{"compound": "glassy Hf18.18N18.18O45.45Si18.18", "system": "V(O), site-averaged", "method": "HSE06", "remark": "this method failed its lab check in oxides; a learned potential made the glass", "ε(-2/-1) − E_v [eV]": 3.86, "E_c − ε(-2/-1) [eV]": 0.53, "ε(0/+2) − E_v [eV]": 2.56, "E_c − ε(0/+2) [eV]": 1.83, "ε(-2/0) − E_v [eV]": 3.83, "E_c − ε(-2/0) [eV]": 0.56}
{"compound": "glassy Al40O60", "system": "Eu(Al), site-averaged", "method": "HSE06", "remark": "this method failed its lab check; a learned potential made the glass; the carrier often lies away from the defect", "ε(0/+1) − E_v [eV]": 0.73, "E_c − ε(0/+1) [eV]": 4.73}
{"compound": "glassy O60Sn20Zn20", "system": "C(i), site-averaged", "method": "r²SCAN", "remark": "the same calculation in HSE06 failed its lab check; a learned potential made the glass; only 2 of 6 sites gave a value", "ε(+3/+4) − E_v [eV]": 1.42, "ε(+2/+3) − E_v [eV]": 0.64, "ε(+1/+2) − E_v [eV]": 1.79, "ε(0/+1) − E_v [eV]": 1.37}
{"compound": "glassy Ge33.33O66.67", "system": "B(Ge), site-averaged", "method": "r²SCAN", "remark": "the same calculation in HSE06 failed its lab check; a learned potential made the glass", "ε(-1/0) − E_v [eV]": 1.30}
{"compound": "glassy O66.67Zr33.33", "system": "C(Zr), site-averaged", "method": "HSE06", "remark": "this method failed its lab check; a learned potential made the glass; the carrier often lies away from the defect", "ε(0/+1) − E_v [eV]": 1.09, "E_c − ε(0/+1) [eV]": 4.12, "ε(-1/0) − E_v [eV]": 4.72, "E_c − ε(-1/0) [eV]": 0.48, "ε(-2/-1) − E_v [eV]": 3.77, "E_c − ε(-2/-1) [eV]": 1.44}
{"compound": "glassy Hf33.33O66.67", "system": "Ru(i), site-averaged", "method": "HSE06", "remark": "this method failed its lab check; a learned potential made the glass", "ε(+3/+4) − E_v [eV]": 1.32, "E_c − ε(+3/+4) [eV]": 4.30, "ε(+2/+3) − E_v [eV]": 2.03, "E_c − ε(+2/+3) [eV]": 3.58, "ε(+1/+2) − E_v [eV]": 3.22, "E_c − ε(+1/+2) [eV]": 2.40}
{"compound": "glassy La40O60", "system": "Cl(O), site-averaged", "method": "HSE06", "remark": "this method failed its lab check; a learned potential made the glass; the carrier often lies away from the defect", "ε(0/+1) − E_v [eV]": 4.14, "E_c − ε(0/+1) [eV]": 0.64, "ε(-1/0) − E_v [eV]": 4.39, "E_c − ε(-1/0) [eV]": 0.38}
{"compound": "glassy O66.67Si33.33", "system": "Ni(i), site-averaged", "method": "HSE06", "remark": "this method failed its lab check; a learned potential made the glass; HSE06 spreads holes too much in silica", "ε(+1/+2) − E_v [eV]": 1.81, "E_c − ε(+1/+2) [eV]": 5.68, "ε(0/+1) − E_v [eV]": 5.04, "E_c − ε(0/+1) [eV]": 2.46}